DFT results

At the r2SCAN+rVV10 level, a C atom (bonded to H and 2 C; one of 3 alike) of intact adsorbed pyridine on F–Si(111) (one Si–F bond per top-layer atom) (adsorbed at a surface density of 0.87 × 10¹⁴ per cm²) (remark: an idealized termination) shows a bond length C-H of 1.08 Å, a shortest bond length C-C of 1.38 Å, a longest bond length C-C of 1.39 Å and a height above the adsorbate-free surface's top heavy atom of 2.3 Å.